First-principles data

Formula	Case	Method	Remark	Ionization potential [eV]
PtZrS<sub>2</sub>Se<sub>2</sub>	nanosheet, +4.5% uniaxial strain along the shortest lattice vector	WC	doubtful	5.92
WMoS4	sheet	HSE06	-	6.24
RbF	nanosheet, cell parameters taken from CsF	HSE06	-	7.20
SnZnBr<sub>6</sub>	nanosheet	HSE06	-	7.94
LuYCl<sub>6</sub>	nanosheet, in-plane strain: +0.75%, biaxial	PBEsol	-	8.30
FeGaO2Cl2	sheet	rSCAN	doubtful	7.40
MoWO<sub>4</sub>	nanosheet	PBE0@PBE	-	7.21
Bi2Te3	sheet, +0.5% biaxial strain in its plane	PBE0@PBE	-	5.98
BiSb<sub>3</sub>Se<sub>6</sub>	nanosheet	PBE0@PBE	-	6.22
WSe2	sheet	PBE0@PBE	-	5.64
BAs	nanosheet	r2SCAN+D3(BJ)	-	5.08
GaSe	sheet	r2SCAN	-	6.07
CrCl<sub>3</sub>	nanosheet, in-plane strain: +3%, biaxial	PBE	-	6.81
SnGeSe<sub>4</sub>	nanosheet, in-plane strain: +1.2%, biaxial	SCAN	-	6.11
ZrHfS<sub>2</sub>Se<sub>2</sub>	nanosheet, in-plane strain: +1%, biaxial	PBE	-	5.92
SnGeHf2O6	sheet, +1% biaxial strain in its plane	r2SCAN	doubtful	6.19